Formula, Symmetry, Case, Theory, Remark, A_iso(¹⁷⁷Hf) [MHz], Axial part (A∥ − A_iso)/2 of the ¹⁷⁷Hf hyperfine tensor [MHz]
monoclinic hafnium oxide, P2_1/c, "N_O-Li_i, charge +1, spin 1/2, on the O site with 3 Hf at a mean 2.08 Å, about C1 symmetry, nucleus: Hf with 6 O at 2.05 to 2.24 Å and 1 N at 2.14 Å, 2.14 Å from the atom with the most spin", r2SCAN on HSE06 geometries, this charge is never the stable one; the isotropic part lacks core polarization, -14.6, 1.52